Relaxed structures from a DFT study of Al at the coincidence interface of Rh(111) with TiN(001)

They can include metastable forms and reference structures, such as a clean host or a free molecule. Learned potentials proposed many of the starting structures, and made any amorphous part.

A periodic cell (AlN44Rh95Ti44), relaxed in r2SCAN with the first 38 atoms held:
184
Lattice="-2.6874 9.3093 0 -10.7495 0 0 0.4083 1.3822 21.9983" pbc="T T T"
N -6.881 10.196 18.382
Ti -6.222 1.343 18.542
N -8.317 1.757 18.542
N -1.761 2.547 18.546
Ti -3.831 2.932 18.534
N -5.904 3.469 18.491
Ti -7.936 3.831 18.547
N -10.029 4.297 18.529
N -3.457 5.067 18.523
Ti -5.543 5.539 18.524
N -7.606 6.022 18.494
N -11.761 6.814 18.474
N -5.158 7.612 18.507
Ti -7.256 8.15 18.543
N -9.307 8.539 18.509
Ti -4.852 9.744 18.547
Ti -10.439 2.173 18.62
Ti -1.404 4.754 18.635
Ti -9.648 6.369 18.592
Ti -3.11 7.27 18.577
Ti -11.348 8.917 18.623
N -2.752 9.334 18.558
Rh -2.211 2.111 20.636
Rh -3.568 4.478 20.612
Rh -7.611 6.613 20.608
Rh -4.902 6.829 20.635
Rh -8.946 8.991 20.632
Rh -7.676 2.021 20.659
Rh -6.253 4.283 20.658
Rh -3.489 9.085 20.696
Rh -4.891 2.052 20.825
Rh -9.053 4.38 20.77
Rh -6.227 9.084 20.819
Rh -2.175 6.724 20.885
Rh -10.283 2.064 21.022
Rh -0.878 4.394 21.004
Rh -10.323 6.718 20.964
Rh -11.631 9.037 21.001
Rh -6.688 4.533 0.896
Rh -8.047 6.856 0.944
Rh -9.403 9.185 0.948
Rh -8.048 2.218 0.963
Rh -5.343 2.228 0.959
Rh -2.685 2.233 1.024
Rh -9.367 4.554 1.041
Rh -4.016 4.582 0.959
Rh -5.34 6.901 0.972
Rh -6.689 9.219 0.985
Rh -10.698 6.893 1.119
Rh -2.656 6.868 1.101
Rh -12.034 9.217 1.148
Rh -4.018 9.201 1.058
Rh -10.7 2.226 1.157
Rh -1.303 4.545 1.152
Rh -5.365 3.772 3.134
Rh -6.704 6.09 3.147
Rh -6.693 1.443 3.177
Rh -4.032 1.443 3.172
Rh -1.33 1.446 3.235
Rh -8.018 3.767 3.177
Rh -2.691 3.773 3.218
Rh -9.352 6.103 3.245
Rh -4.036 6.101 3.193
Rh -8.047 8.42 3.174
Rh -5.37 8.43 3.177
Rh -2.659 8.426 3.242
Rh -9.35 1.454 3.281
Rh -10.692 3.783 3.281
Rh -12.048 6.104 3.272
Rh -10.701 8.437 3.27
Rh -10.714 0.666 5.409
Rh -5.381 0.656 5.401
Rh -2.683 0.659 5.362
Rh -6.716 2.985 5.418
Rh -4.042 2.99 5.365
Rh -1.312 2.997 5.385
Rh -8.04 5.329 5.447
Rh -5.386 5.324 5.36
Rh -2.664 5.32 5.373
Rh -6.727 7.648 5.373
Rh -4.012 7.645 5.362
Rh -12.045 7.664 5.448
Rh -8.023 0.673 5.489
Rh -9.362 3.007 5.471
Rh -10.697 5.342 5.473
Rh -9.366 7.648 5.494
Rh -2.677 2.22 7.503
Rh -1.332 4.534 7.544
Rh -4.029 4.557 7.495
Rh -5.378 6.891 7.492
Rh -2.673 6.858 7.532
Rh -6.738 9.2 7.541
Rh -4.02 9.191 7.516
Rh -10.745 2.213 7.567
Rh -5.375 2.201 7.575
Rh -6.705 4.539 7.591
Rh -12.07 9.204 7.624
Rh -8.02 2.246 7.729
Rh -9.351 4.582 7.736
Rh -10.729 6.888 7.713
Al -8.068 6.868 7.747
Rh -9.371 9.175 7.781
Rh -1.342 1.428 9.745
Rh -3.99 1.455 9.699
Rh -5.321 3.774 9.726
Rh -2.689 3.761 9.713
Rh -4.057 6.088 9.692
Rh -5.375 8.409 9.678
Rh -9.469 1.432 9.787
Rh -10.825 3.735 9.761
Rh -6.678 6.087 9.759
Rh -1.432 6.054 9.771
Rh -2.731 8.401 9.76
Rh -7.982 8.402 10.004
Rh -10.833 8.46 10.038
Rh -6.666 1.429 10.073
Rh -8.079 3.772 10.093
Rh -9.494 6.093 10.091
Ti -1.732 2.636 12.016
Ti -3.434 5.088 11.973
Ti -5.113 7.577 12.001
Ti -4.129 0.837 12.078
Ti -8.371 1.754 12.116
Ti -5.87 3.418 12.099
Ti -10.074 4.267 12.11
Ti -7.602 5.966 12.107
Ti -11.801 6.846 12.091
Ti -2.745 9.444 12.075
N -6.27 1.328 12.187
N -7.97 3.854 12.209
N -9.672 6.375 12.211
N -7.249 8.077 12.169
Ti -9.332 8.524 12.175
N -11.38 8.916 12.178
N -10.423 2.185 12.318
N -3.805 3 12.303
N -1.38 4.706 12.333
N -5.509 5.523 12.299
N -3.082 7.23 12.304
N -4.785 9.776 12.28
N -6.868 10.196 14.243
Ti -6.267 1.326 14.291
N -8.341 1.738 14.275
Ti -10.424 2.171 14.333
N -1.739 2.584 14.31
Ti -3.797 3.001 14.286
N -5.892 3.428 14.269
Ti -7.976 3.858 14.312
N -10.053 4.282 14.291
Ti -1.38 4.721 14.309
N -3.446 5.118 14.313
Ti -5.514 5.541 14.291
N -7.605 5.969 14.265
Ti -9.689 6.381 14.303
N -11.761 6.82 14.279
Ti -3.092 7.244 14.294
N -5.159 7.657 14.269
Ti -7.231 8.078 14.286
N -9.319 8.509 14.264
Ti -11.406 8.924 14.316
N -2.716 9.356 14.286
Ti -4.779 9.767 14.288
N -6.267 1.326 16.414
Ti -8.345 1.736 16.412
Ti -1.739 2.581 16.443
N -3.816 3.003 16.435
Ti -5.897 3.448 16.387
N -7.974 3.861 16.433
Ti -10.049 4.276 16.438
Ti -3.441 5.106 16.447
N -5.526 5.545 16.436
Ti -7.611 6.002 16.395
N -9.681 6.401 16.436
Ti -11.76 6.819 16.435
Ti -5.157 7.637 16.406
N -7.238 8.089 16.416
Ti -9.319 8.527 16.377
Ti -2.721 9.355 16.433
N -4.793 9.766 16.439
Ti -6.866 10.187 16.358
N -10.415 2.16 16.482
N -1.374 4.691 16.479
N -3.085 7.23 16.458
N -11.396 8.938 16.451

A periodic cell (AlN44Rh95Ti44), relaxed in r2SCAN with the first 38 atoms held:
184
Lattice="-2.6874 9.3093 0 -10.7495 0 0 0.4083 1.3822 21.9983" pbc="T T T"
N -6.881 10.196 18.382
Ti -6.222 1.343 18.542
N -8.317 1.757 18.542
N -1.761 2.547 18.546
Ti -3.831 2.932 18.534
N -5.904 3.469 18.491
Ti -7.936 3.831 18.547
N -10.029 4.297 18.529
N -3.457 5.067 18.523
Ti -5.543 5.539 18.524
N -7.606 6.022 18.494
N -11.761 6.814 18.474
N -5.158 7.612 18.507
Ti -7.256 8.15 18.543
N -9.307 8.539 18.509
Ti -4.852 9.744 18.547
Ti -10.439 2.173 18.62
Ti -1.404 4.754 18.635
Ti -9.648 6.369 18.592
Ti -3.11 7.27 18.577
Ti -11.348 8.917 18.623
N -2.752 9.334 18.558
Rh -2.211 2.111 20.636
Rh -3.568 4.478 20.612
Rh -7.611 6.613 20.608
Rh -4.902 6.829 20.635
Rh -8.946 8.991 20.632
Rh -7.676 2.021 20.659
Rh -6.253 4.283 20.658
Rh -3.489 9.085 20.696
Rh -4.891 2.052 20.825
Rh -9.053 4.38 20.77
Rh -6.227 9.084 20.819
Rh -2.175 6.724 20.885
Rh -10.283 2.064 21.022
Rh -0.878 4.394 21.004
Rh -10.323 6.718 20.964
Rh -11.631 9.037 21.001
Rh -6.693 4.532 0.906
Rh -8.049 6.859 0.941
Rh -8.05 2.214 0.956
Rh -5.347 2.226 0.959
Rh -2.687 2.229 1.022
Rh -9.369 4.555 1.042
Rh -4.016 4.58 0.965
Rh -5.344 6.901 0.975
Rh -9.405 9.186 0.957
Rh -6.692 9.217 0.989
Rh -10.7 6.896 1.122
Rh -2.659 6.875 1.105
Rh -12.04 9.221 1.145
Rh -4.02 9.202 1.053
Rh -10.7 2.226 1.16
Rh -1.301 4.547 1.151
Rh -5.37 3.772 3.134
Rh -6.699 1.449 3.18
Rh -4.031 1.447 3.173
Rh -1.332 1.444 3.235
Rh -8.016 3.778 3.176
Rh -2.702 3.778 3.203
Rh -9.358 6.103 3.246
Rh -6.705 6.094 3.15
Rh -4.04 6.1 3.194
Rh -8.049 8.423 3.181
Rh -5.376 8.429 3.186
Rh -2.663 8.416 3.237
Rh -9.353 1.459 3.289
Rh -10.695 3.775 3.282
Rh -12.052 6.099 3.271
Rh -10.702 8.438 3.28
Rh -10.718 0.682 5.419
Rh -5.387 0.669 5.405
Rh -2.684 0.663 5.369
Rh -6.72 2.993 5.422
Rh -4.037 2.996 5.362
Rh -1.32 2.996 5.388
Rh -8.047 5.322 5.444
Rh -5.384 5.316 5.363
Rh -2.666 5.321 5.373
Rh -4.015 7.643 5.365
Rh -12.055 7.667 5.448
Rh -6.728 7.654 5.378
Rh -8.034 0.677 5.497
Rh -9.374 3.005 5.492
Rh -10.709 5.333 5.466
Rh -9.384 7.654 5.501
Rh -2.68 2.21 7.499
Rh -1.323 4.533 7.542
Rh -4.015 4.557 7.495
Rh -5.382 6.877 7.506
Rh -2.68 6.877 7.53
Rh -6.729 9.201 7.545
Rh -4.021 9.185 7.513
Al -10.734 2.224 7.57
Rh -5.376 2.215 7.575
Rh -6.714 4.542 7.602
Rh -12.088 9.224 7.637
Rh -9.373 4.57 7.718
Rh -10.724 6.887 7.711
Rh -8.048 6.876 7.688
Rh -8.011 2.233 7.75
Rh -9.382 9.196 7.784
Rh -3.982 1.447 9.703
Rh -1.325 1.444 9.687
Rh -10.812 3.733 9.749
Rh -5.306 3.77 9.73
Rh -2.672 3.753 9.71
Rh -4.038 6.09 9.688
Rh -5.357 8.42 9.692
Rh -9.481 1.457 9.803
Rh -6.657 6.07 9.78
Rh -1.414 6.065 9.764
Rh -2.725 8.409 9.766
Rh -7.958 8.384 10.011
Rh -10.833 8.46 10.036
Rh -6.657 1.418 10.082
Rh -8.077 3.76 10.09
Rh -9.454 6.123 10.098
Ti -1.736 2.625 12.028
Ti -3.433 5.084 11.965
Ti -5.114 7.575 12.009
Ti -4.13 0.837 12.082
Ti -8.362 1.746 12.134
Ti -5.867 3.42 12.098
Ti -10.075 4.266 12.109
Ti -7.6 5.966 12.121
Ti -11.798 6.842 12.093
Ti -2.752 9.431 12.113
N -6.268 1.326 12.192
N -7.968 3.853 12.209
N -9.677 6.37 12.204
N -7.248 8.079 12.171
Ti -9.33 8.527 12.167
N -11.38 8.917 12.18
N -10.415 2.169 12.284
N -3.807 3 12.305
N -1.373 4.7 12.326
N -5.51 5.521 12.294
N -3.082 7.228 12.302
N -4.784 9.779 12.284
N -6.869 10.195 14.244
Ti -6.266 1.327 14.294
N -8.34 1.736 14.274
Ti -10.423 2.169 14.33
N -1.737 2.581 14.304
Ti -3.795 3.001 14.286
N -5.892 3.427 14.27
Ti -7.976 3.855 14.31
N -10.052 4.277 14.285
Ti -1.383 4.717 14.308
N -3.446 5.116 14.311
Ti -5.515 5.54 14.295
N -7.606 5.967 14.265
Ti -9.688 6.375 14.302
N -11.76 6.817 14.277
Ti -3.09 7.239 14.296
N -5.16 7.655 14.269
Ti -7.234 8.08 14.287
N -9.318 8.506 14.263
Ti -11.401 8.917 14.316
N -2.716 9.353 14.287
Ti -4.784 9.763 14.292
N -6.266 1.325 16.415
Ti -8.345 1.735 16.407
Ti -1.737 2.579 16.439
N -3.817 3.003 16.436
Ti -5.897 3.448 16.388
N -7.973 3.86 16.432
Ti -10.049 4.274 16.435
Ti -3.441 5.104 16.446
N -5.525 5.543 16.436
Ti -7.611 6.001 16.391
N -9.682 6.4 16.434
Ti -11.758 6.817 16.435
Ti -5.157 7.635 16.407
N -7.239 8.088 16.416
Ti -9.32 8.525 16.379
Ti -2.72 9.354 16.426
N -4.793 9.765 16.44
Ti -6.867 10.187 16.359
N -10.415 2.159 16.478
N -1.373 4.69 16.477
N -3.085 7.228 16.458
N -11.395 8.937 16.452

A periodic cell (AlN44Rh95Ti44), relaxed in r2SCAN with the first 38 atoms held:
184
Lattice="-2.6874 9.3093 0 -10.7495 0 0 0.4083 1.3822 21.9983" pbc="T T T"
N -6.881 10.196 18.382
Ti -6.222 1.343 18.542
N -8.317 1.757 18.542
N -1.761 2.547 18.546
Ti -3.831 2.932 18.534
N -5.904 3.469 18.491
Ti -7.936 3.831 18.547
N -10.029 4.297 18.529
N -3.457 5.067 18.523
Ti -5.543 5.539 18.524
N -7.606 6.022 18.494
N -11.761 6.814 18.474
N -5.158 7.612 18.507
Ti -7.256 8.15 18.543
N -9.307 8.539 18.509
Ti -4.852 9.744 18.547
Ti -10.439 2.173 18.62
Ti -1.404 4.754 18.635
Ti -9.648 6.369 18.592
Ti -3.11 7.27 18.577
Ti -11.348 8.917 18.623
N -2.752 9.334 18.558
Rh -2.211 2.111 20.636
Rh -3.568 4.478 20.612
Rh -7.611 6.613 20.608
Rh -4.902 6.829 20.635
Rh -8.946 8.991 20.632
Rh -7.676 2.021 20.659
Rh -6.253 4.283 20.658
Rh -3.489 9.085 20.696
Rh -4.891 2.052 20.825
Rh -9.053 4.38 20.77
Rh -6.227 9.084 20.819
Rh -2.175 6.724 20.885
Rh -10.283 2.064 21.022
Rh -0.878 4.394 21.004
Rh -10.323 6.718 20.964
Rh -11.631 9.037 21.001
Rh -6.686 4.532 0.899
Rh -8.045 6.855 0.939
Rh -8.046 2.215 0.954
Rh -5.343 2.229 0.957
Rh -2.685 2.23 1.027
Rh -9.364 4.555 1.047
Rh -4.015 4.583 0.958
Rh -5.339 6.901 0.975
Rh -9.4 9.183 0.957
Rh -6.687 9.216 0.986
Rh -10.698 6.894 1.117
Rh -2.656 6.869 1.102
Rh -12.037 9.216 1.142
Rh -4.014 9.197 1.054
Rh -10.693 2.223 1.156
Rh -1.302 4.545 1.151
Rh -5.361 3.771 3.135
Rh -6.701 6.09 3.149
Rh -6.691 1.445 3.171
Rh -4.026 1.446 3.164
Rh -1.33 1.443 3.229
Rh -8.015 3.77 3.189
Rh -2.686 3.775 3.216
Rh -9.35 6.096 3.234
Rh -4.033 6.1 3.196
Rh -8.043 8.42 3.177
Rh -5.373 8.426 3.188
Rh -2.655 8.424 3.249
Rh -9.348 1.456 3.272
Rh -10.696 3.777 3.275
Rh -12.046 6.105 3.269
Rh -10.69 8.434 3.271
Rh -10.709 0.673 5.406
Rh -5.381 0.663 5.394
Rh -2.684 0.66 5.368
Rh -6.712 2.981 5.424
Rh -4.036 2.992 5.362
Rh -1.313 2.988 5.384
Rh -8.043 5.322 5.45
Rh -5.383 5.32 5.366
Rh -2.656 5.319 5.371
Rh -4.011 7.643 5.369
Rh -12.039 7.665 5.448
Rh -6.73 7.657 5.385
Rh -8.014 0.667 5.478
Rh -9.359 3.007 5.464
Rh -10.699 5.34 5.463
Rh -9.372 7.662 5.49
Rh -2.674 2.219 7.5
Rh -1.329 4.532 7.539
Rh -4.016 4.562 7.495
Rh -5.374 6.889 7.507
Rh -2.664 6.851 7.529
Rh -6.733 9.21 7.547
Rh -4.006 9.185 7.518
Rh -10.723 2.221 7.561
Rh -5.383 2.203 7.58
Rh -6.701 4.52 7.61
Rh -12.071 9.203 7.62
Rh -8.005 2.203 7.725
Rh -9.364 4.58 7.713
Rh -10.706 6.915 7.716
Rh -8.044 6.881 7.687
Al -9.371 9.187 7.853
Rh -3.979 1.447 9.698
Rh -1.321 1.428 9.734
Rh -10.804 3.739 9.748
Rh -5.297 3.773 9.735
Rh -2.671 3.753 9.71
Rh -4.029 6.086 9.691
Rh -5.347 8.415 9.691
Rh -9.45 1.429 9.788
Rh -6.643 6.064 9.778
Rh -1.4 6.053 9.767
Rh -2.718 8.396 9.765
Rh -10.845 8.43 10.031
Rh -7.928 8.36 10.009
Rh -6.657 1.446 10.064
Rh -8.061 3.762 10.086
Rh -9.447 6.115 10.095
Ti -1.734 2.63 12.006
Ti -3.437 5.084 11.966
Ti -5.111 7.579 12.025
Ti -4.132 0.835 12.082
Ti -8.371 1.751 12.121
Ti -5.871 3.42 12.1
Ti -10.073 4.267 12.1
Ti -7.601 5.973 12.127
Ti -11.803 6.847 12.094
Ti -2.744 9.446 12.077
N -6.271 1.318 12.189
N -7.971 3.854 12.207
N -9.677 6.369 12.203
N -7.251 8.085 12.181
Ti -9.335 8.53 12.165
N -11.38 8.924 12.187
N -10.424 2.185 12.318
N -3.806 2.999 12.305
N -1.382 4.705 12.332
N -5.511 5.523 12.293
N -3.082 7.23 12.302
N -4.785 9.778 12.286
N -6.87 10.197 14.246
Ti -6.268 1.326 14.293
N -8.342 1.739 14.277
Ti -10.426 2.173 14.334
N -1.74 2.584 14.312
Ti -3.797 3.002 14.286
N -5.894 3.428 14.268
Ti -7.978 3.855 14.311
N -10.054 4.282 14.289
Ti -1.382 4.719 14.306
N -3.447 5.118 14.314
Ti -5.517 5.542 14.295
N -7.607 5.97 14.266
Ti -9.69 6.379 14.301
N -11.761 6.82 14.277
Ti -3.089 7.243 14.295
N -5.159 7.657 14.27
Ti -7.236 8.085 14.29
N -9.32 8.509 14.261
Ti -11.406 8.926 14.318
N -2.717 9.356 14.288
Ti -4.779 9.767 14.29
N -6.267 1.326 16.416
Ti -8.345 1.736 16.411
Ti -1.74 2.582 16.445
N -3.817 3.004 16.436
Ti -5.898 3.449 16.387
N -7.974 3.861 16.433
Ti -10.05 4.276 16.44
Ti -3.442 5.106 16.447
N -5.526 5.544 16.436
Ti -7.613 6.002 16.391
N -9.683 6.401 16.435
Ti -11.759 6.818 16.434
Ti -5.158 7.636 16.404
N -7.239 8.089 16.417
Ti -9.321 8.527 16.379
Ti -2.72 9.355 16.434
N -4.793 9.767 16.439
Ti -6.868 10.188 16.36
N -10.416 2.16 16.482
N -1.373 4.69 16.479
N -3.086 7.23 16.458
N -11.396 8.939 16.453

A periodic cell (AlN44Rh95Ti44), relaxed in r2SCAN with the first 38 atoms held:
184
Lattice="-2.6874 9.3093 0 -10.7495 0 0 0.4083 1.3822 21.9983" pbc="T T T"
N -6.881 10.196 18.382
Ti -6.222 1.343 18.542
N -8.317 1.757 18.542
N -1.761 2.547 18.546
Ti -3.831 2.932 18.534
N -5.904 3.469 18.491
Ti -7.936 3.831 18.547
N -10.029 4.297 18.529
N -3.457 5.067 18.523
Ti -5.543 5.539 18.524
N -7.606 6.022 18.494
N -11.761 6.814 18.474
N -5.158 7.612 18.507
Ti -7.256 8.15 18.543
N -9.307 8.539 18.509
Ti -4.852 9.744 18.547
Ti -10.439 2.173 18.62
Ti -1.404 4.754 18.635
Ti -9.648 6.369 18.592
Ti -3.11 7.27 18.577
Ti -11.348 8.917 18.623
N -2.752 9.334 18.558
Rh -2.211 2.111 20.636
Rh -3.568 4.478 20.612
Rh -7.611 6.613 20.608
Rh -4.902 6.829 20.635
Rh -8.946 8.991 20.632
Rh -7.676 2.021 20.659
Rh -6.253 4.283 20.658
Rh -3.489 9.085 20.696
Rh -4.891 2.052 20.825
Rh -9.053 4.38 20.77
Rh -6.227 9.084 20.819
Rh -2.175 6.724 20.885
Rh -10.283 2.064 21.022
Rh -0.878 4.394 21.004
Rh -10.323 6.718 20.964
Rh -11.631 9.037 21.001
Rh -6.684 4.531 0.897
Rh -8.041 6.855 0.941
Rh -8.043 2.213 0.961
Rh -5.34 2.225 0.958
Rh -2.68 2.227 1.023
Rh -9.359 4.551 1.042
Rh -4.013 4.578 0.965
Rh -5.337 6.901 0.973
Rh -9.397 9.183 0.955
Rh -6.686 9.216 0.989
Rh -10.693 6.895 1.121
Rh -2.653 6.867 1.101
Rh -12.034 9.217 1.141
Rh -4.013 9.198 1.054
Rh -10.694 2.221 1.154
Rh -1.294 4.54 1.153
Rh -5.356 3.772 3.128
Rh -6.695 6.087 3.149
Rh -6.686 1.443 3.179
Rh -4.026 1.443 3.174
Rh -1.324 1.439 3.234
Rh -8.012 3.77 3.189
Rh -2.685 3.77 3.214
Rh -9.345 6.096 3.243
Rh -4.027 6.1 3.194
Rh -8.038 8.419 3.184
Rh -5.368 8.423 3.188
Rh -2.65 8.424 3.245
Rh -9.335 1.452 3.279
Rh -10.692 3.779 3.267
Rh -12.047 6.1 3.266
Rh -10.686 8.424 3.266
Rh -10.701 0.669 5.407
Rh -5.377 0.668 5.414
Rh -2.678 0.658 5.369
Rh -6.709 2.983 5.418
Rh -4.035 2.99 5.368
Rh -1.304 2.994 5.378
Rh -5.376 5.318 5.364
Rh -2.657 5.307 5.37
Rh -6.722 7.646 5.386
Rh -4 7.638 5.364
Rh -12.037 7.659 5.439
Rh -8.014 0.676 5.489
Rh -9.351 2.998 5.466
Rh -10.695 5.336 5.459
Rh -8.035 5.308 5.456
Rh -9.368 7.649 5.498
Rh -2.658 2.213 7.5
Rh -1.311 4.535 7.536
Rh -4.016 4.556 7.495
Rh -2.659 6.848 7.523
Rh -5.356 6.893 7.506
Rh -4.002 9.177 7.516
Rh -10.726 2.214 7.558
Rh -5.377 2.208 7.591
Rh -6.714 4.52 7.628
Rh -12.059 9.203 7.617
Rh -6.719 9.205 7.554
Rh -9.351 4.539 7.709
Rh -8.031 6.846 7.697
Rh -10.714 6.905 7.701
Al -8 2.219 7.784
Rh -9.369 9.199 7.779
Rh -3.947 1.449 9.706
Rh -1.304 1.426 9.735
Rh -5.283 3.766 9.732
Rh -2.65 3.755 9.704
Rh -4.015 6.082 9.689
Rh -5.331 8.418 9.69
Rh -9.44 1.434 9.801
Rh -10.785 3.738 9.755
Rh -12.135 6.061 9.756
Rh -6.619 6.076 9.794
Rh -2.697 8.396 9.759
Rh -7.933 8.375 10.015
Rh -10.809 8.469 10.037
Rh -6.602 1.401 10.073
Rh -8.039 3.795 10.076
Rh -9.432 6.119 10.087
Ti -1.734 2.631 12.004
Ti -3.435 5.08 11.964
Ti -5.112 7.578 12.024
Ti -2.74 9.45 12.046
Ti -4.131 0.843 12.081
Ti -8.362 1.761 12.113
Ti -5.875 3.423 12.115
Ti -10.074 4.27 12.098
Ti -7.601 5.971 12.121
Ti -11.803 6.848 12.087
N -6.275 1.335 12.195
N -7.972 3.846 12.208
N -9.676 6.371 12.2
N -7.25 8.085 12.171
Ti -9.329 8.528 12.17
N -11.379 8.916 12.177
N -10.423 2.186 12.317
N -3.805 3 12.307
N -1.383 4.705 12.333
N -5.511 5.524 12.291
N -3.081 7.231 12.3
N -4.785 9.781 12.284
N -6.867 10.197 14.245
Ti -6.269 1.328 14.296
N -8.342 1.739 14.275
Ti -10.424 2.172 14.33
N -1.738 2.584 14.312
Ti -3.796 3.001 14.287
N -5.893 3.429 14.271
Ti -7.979 3.856 14.315
N -10.054 4.282 14.289
Ti -1.381 4.719 14.305
N -3.447 5.118 14.314
Ti -5.515 5.543 14.296
N -7.607 5.97 14.264
Ti -9.69 6.38 14.302
N -11.76 6.82 14.275
Ti -3.087 7.244 14.293
N -5.158 7.658 14.267
Ti -7.234 8.085 14.288
N -9.32 8.51 14.262
Ti -11.406 8.927 14.313
N -2.715 9.357 14.284
Ti -4.774 9.767 14.285
N -6.267 1.326 16.416
Ti -8.347 1.735 16.413
Ti -1.738 2.581 16.445
N -3.816 3.004 16.436
Ti -5.898 3.45 16.386
N -7.974 3.861 16.434
Ti -10.05 4.277 16.439
Ti -3.441 5.107 16.446
N -5.525 5.545 16.436
Ti -7.612 6.003 16.391
N -9.683 6.401 16.434
Ti -11.759 6.819 16.435
Ti -5.157 7.638 16.403
N -7.238 8.089 16.416
Ti -9.32 8.527 16.377
Ti -2.72 9.354 16.436
N -4.792 9.767 16.438
Ti -6.866 10.187 16.36
N -10.415 2.159 16.481
N -1.373 4.691 16.478
N -3.084 7.23 16.457
N -11.396 8.939 16.45

A periodic cell (N44Rh96Ti44), relaxed in r2SCAN with the first 38 atoms held:
184
Lattice="-2.6874 9.3093 0 -10.7495 0 0 0.4083 1.3822 21.9983" pbc="T T T"
N -6.881 10.196 18.382
Ti -6.222 1.343 18.542
N -8.317 1.757 18.542
N -1.761 2.547 18.546
Ti -3.831 2.932 18.534
N -5.904 3.469 18.491
Ti -7.936 3.831 18.547
N -10.029 4.297 18.529
N -3.457 5.067 18.523
Ti -5.543 5.539 18.524
N -7.606 6.022 18.494
N -11.761 6.814 18.474
N -5.158 7.612 18.507
Ti -7.256 8.15 18.543
N -9.307 8.539 18.509
Ti -4.852 9.744 18.547
Ti -10.439 2.173 18.62
Ti -1.404 4.754 18.635
Ti -9.648 6.369 18.592
Ti -3.11 7.27 18.577
Ti -11.348 8.917 18.623
N -2.752 9.334 18.558
Rh -2.211 2.111 20.636
Rh -3.568 4.478 20.612
Rh -7.611 6.613 20.608
Rh -4.902 6.829 20.635
Rh -8.946 8.991 20.632
Rh -7.676 2.021 20.659
Rh -6.253 4.283 20.658
Rh -3.489 9.085 20.696
Rh -4.891 2.052 20.825
Rh -9.053 4.38 20.77
Rh -6.227 9.084 20.819
Rh -2.175 6.724 20.885
Rh -10.283 2.064 21.022
Rh -0.878 4.394 21.004
Rh -10.323 6.718 20.964
Rh -11.631 9.037 21.001
Rh -6.689 4.529 0.899
Rh -8.047 6.853 0.94
Rh -8.048 2.213 0.958
Rh -5.344 2.225 0.96
Rh -2.684 2.228 1.024
Rh -9.366 4.551 1.045
Rh -4.016 4.579 0.958
Rh -5.34 6.899 0.974
Rh -9.402 9.182 0.955
Rh -6.689 9.215 0.988
Rh -10.698 6.892 1.12
Rh -2.657 6.868 1.102
Rh -12.039 9.216 1.145
Rh -4.015 9.197 1.055
Rh -10.698 2.222 1.157
Rh -1.302 4.542 1.152
Rh -5.363 3.768 3.134
Rh -6.701 6.086 3.146
Rh -6.692 1.443 3.176
Rh -4.03 1.44 3.171
Rh -1.331 1.438 3.233
Rh -8.018 3.771 3.19
Rh -2.69 3.768 3.216
Rh -9.353 6.1 3.243
Rh -4.034 6.096 3.193
Rh -8.044 8.418 3.178
Rh -5.373 8.422 3.186
Rh -2.658 8.421 3.247
Rh -9.345 1.449 3.28
Rh -10.694 3.775 3.277
Rh -12.05 6.099 3.268
Rh -10.694 8.43 3.275
Rh -10.713 0.667 5.406
Rh -5.379 0.659 5.401
Rh -2.682 0.654 5.365
Rh -6.712 2.984 5.418
Rh -4.038 2.987 5.363
Rh -1.315 2.99 5.383
Rh -8.043 5.316 5.445
Rh -5.382 5.316 5.36
Rh -2.663 5.314 5.37
Rh -6.726 7.645 5.378
Rh -4.011 7.636 5.366
Rh -12.047 7.658 5.444
Rh -8.021 0.665 5.486
Rh -9.361 2.999 5.466
Rh -10.703 5.333 5.463
Rh -9.375 7.648 5.496
Rh -2.673 2.21 7.502
Rh -4.021 4.55 7.495
Rh -1.327 4.534 7.541
Rh -5.371 6.88 7.503
Rh -2.668 6.853 7.529
Rh -6.723 9.2 7.544
Rh -4.013 9.181 7.517
Rh -10.734 2.215 7.564
Rh -5.372 2.205 7.573
Rh -6.708 4.528 7.603
Rh -12.075 9.199 7.623
Rh -8.012 2.221 7.731
Rh -9.364 4.556 7.717
Rh -10.723 6.888 7.707
Rh -8.046 6.86 7.687
Rh -9.372 9.185 7.779
Rh -3.979 1.443 9.699
Rh -1.328 1.422 9.741
Rh -5.306 3.761 9.731
Rh -2.674 3.75 9.712
Rh -4.035 6.077 9.691
Rh -5.354 8.407 9.684
Rh -9.462 1.423 9.792
Rh -10.812 3.732 9.758
Rh -6.648 6.06 9.781
Rh -1.407 6.051 9.768
Rh -2.719 8.393 9.768
Rh -7.954 8.369 10.017
Rh -10.827 8.45 10.037
Rh -6.655 1.411 10.075
Rh -8.068 3.75 10.09
Rh -9.451 6.103 10.095
Ti -1.732 2.634 12.009
Ti -3.434 5.085 11.969
Ti -5.11 7.58 12.01
Ti -4.13 0.841 12.076
Ti -8.371 1.755 12.117
Ti -5.871 3.423 12.102
Ti -10.075 4.269 12.103
Ti -7.601 5.971 12.12
Ti -11.803 6.847 12.092
Ti -2.744 9.447 12.078
N -6.27 1.33 12.189
N -7.97 3.855 12.207
N -9.676 6.372 12.202
N -7.248 8.084 12.168
Ti -9.332 8.532 12.166
N -11.38 8.918 12.179
N -10.423 2.186 12.321
N -3.804 3.002 12.307
N -1.38 4.706 12.335
N -5.509 5.524 12.294
N -3.081 7.231 12.302
N -4.784 9.781 12.284
N -6.868 10.197 14.244
Ti -6.267 1.328 14.293
N -8.341 1.739 14.276
Ti -10.425 2.173 14.334
N -1.739 2.585 14.312
Ti -3.797 3.002 14.286
N -5.893 3.429 14.269
Ti -7.978 3.857 14.312
N -10.053 4.283 14.291
Ti -1.381 4.72 14.309
N -3.447 5.118 14.314
Ti -5.516 5.543 14.294
N -7.606 5.971 14.265
Ti -9.689 6.38 14.302
N -11.76 6.821 14.277
Ti -3.09 7.244 14.296
N -5.159 7.659 14.268
Ti -7.233 8.084 14.287
N -9.319 8.51 14.261
Ti -11.404 8.925 14.316
N -2.716 9.357 14.286
Ti -4.779 9.768 14.289
N -6.267 1.326 16.414
Ti -8.345 1.736 16.412
Ti -1.739 2.581 16.445
N -3.817 3.004 16.436
Ti -5.897 3.449 16.387
N -7.974 3.861 16.433
Ti -10.049 4.277 16.44
Ti -3.442 5.107 16.446
N -5.526 5.545 16.436
Ti -7.611 6.003 16.391
N -9.682 6.402 16.434
Ti -11.759 6.819 16.435
Ti -5.158 7.637 16.405
N -7.239 8.09 16.415
Ti -9.319 8.527 16.378
Ti -2.72 9.354 16.433
N -4.793 9.767 16.439
Ti -6.866 10.187 16.36
N -10.415 2.16 16.482
N -1.373 4.691 16.479
N -3.085 7.23 16.458
N -11.395 8.939 16.451
